Formula & Space group & Case & Functional & Result \\
\hline
ZnBi2MnO6 & R3 & Cd substituting for Zn, 1 in 4 & r2SCAN+rVV10 & energy of substitution 1.17 eV \\
C5Cr2Ti2W & No. 166 & Bi dopant on a W site, 1 in 4 & r2SCAN & average DOS within approximately ±0.4 eV of the Fermi level 0.377 states/eV per atom; spin polarisation of the electronic states near the Fermi level 36.75 %; total magnetization of the cell 14.93 μB; largest local magnetic moment (spin contribution) 2.027 μB \\